Ba4MnGa2S6F4 (Cmce, #64) / DFT-r2SCAN / centroid of the Ba-projected phonon DOS 98 cm^-1 / centroid of the Mn-projected phonon DOS 123 cm^-1 / centroid of the Ga-projected phonon DOS 186 cm^-1 / centroid of the S-projected phonon DOS 226 cm^-1 / centroid of the F-projected phonon DOS 221 cm^-1